Formula; Case; Functional; Remark; Mo_Ti defect formation energy with chemical potentials from solid Mo and solid Ti [eV]; Segregation energy relative to the equivalent site 4.6 Å below the surface (negative if this site is favored) [eV]
Mo_Ti in TiSi2(131) (C54 phase, Si/Ti termination, site depth 0.6 Å); unit cell with a < b < c; BEEF-vdW on rescaled rev-vdW-DF2 geometries; the same calculation in rev-vdW-DF2 missed its lab check on pure metals; 0.08; -0.05